Ti2SnN, film with its surfaces parallel to the (11-20) planes, about 8 Å thick (on the ordered crystal's own axes), with Si for the outermost Sn
functional: vdW-DF-cx
WF: 3.26 eV

Hf3Mn2Ir(101) surface [P4/mmm, No. 123], 12.0 Å film
functional: HSE06 hybrid DFT
WF: 3.42 eV

Zr2SbP [P63/mmc], (11-20) surface, 9.5 Å film
functional: r2SCAN+SOC
WF: 4.07 eV

Fe3PtNi2, (110) film, about 7 Å thick (on the ordered crystal's own axes), with Ru for the outermost Fe
functional: HISS
remark: doubtful
WF: 4.88 eV

Co2NiAl3(110) surface [P4/mmm, No. 123], 8.0 Å film
functional: EV93
WF: 4.38 eV

RhSb, film with its surfaces parallel to the (001) planes, about 10 Å thick, with As for the outermost Sb
functional: HISS
WF: 5.14 eV

MgScRhZn [F-43m], (110) surface, 9.0 Å film
functional: DFT (PBEsol)
WF: 3.56 eV

Sc4PtCu2Ga [R-3m], (10-10) surface, 5.3 Å film
functional: HSE06 hybrid DFT
WF: 3.42 eV

CrAl3, (0001) film, about 9 Å thick, with In for the outermost Al
functional: r2SCAN meta-GGA
remark: doubtful
WF: 3.96 eV

V2Pt(001) surface [I4/mmm, No. 139], 11.8 Å film
functional: GAM
WF: 4.63 eV

RhCu5(010) surface [C2/m, No. 12], 5.4 Å film
functional: DFT (PBEsol)
WF: 4.87 eV

Sr2PdAuIn4 [Amm2], (010) surface, 9.1 Å film
functional: r2SCAN meta-GGA
WF: 3.53 eV

WRu5, film with its surfaces parallel to the (10-10) planes, about 8 Å thick ({11-20} on the underlying hexagonal axes), with Ir for the outermost Ru
functional: r2SCAN meta-GGA
WF: 4.84 eV

SrPdSi3(100) surface [I4mm, No. 107], 4.3 Å film
functional: optPBE-vdW
remark: doubtful
WF: 4.00 eV

Ta8Cr [I4/mmm], (110) surface, 13.8 Å film
functional: DFT (PBEsol)
WF: 4.85 eV

Zr4CuAs(101) surface [P4/mcc, No. 124], 6.2 Å film
functional: N12
WF: 3.19 eV

Ti2Sn, film with its surfaces parallel to the (10-10) planes, about 8 Å thick
functional: PBEsol+SOC
WF: 4.23 eV

Zr2RuGa3(10-10) surface [P6_3/mmc, No. 194], 4.5 Å film
functional: DFT (PBEsol)
WF: 3.57 eV

Nb5S2 [I4/mmm], (110) surface, 4.7 Å film
functional: SCAN+rVV10
WF: 4.05 eV

La2I5(001) surface [P2_1/m, No. 11], 14.7 Å film
functional: optB88-vdW
WF: 4.06 eV

Ti2Se [C2/m], (100) surface, 13.7 Å film
functional: HSE06 hybrid DFT
WF: 4.23 eV

Zr4SnPN2(11-20) surface [P-6m2, No. 187], 8.3 Å film
functional: DFT (PBEsol)
WF: 3.39 eV

LaYAg2(110) surface [P4/mmm, No. 123], 10.3 Å film
functional: SCAN+rVV10
WF: 3.13 eV

V11Cr(010) surface [Cmmm, No. 65], 18.8 Å film
functional: SOGGA
WF: 4.83 eV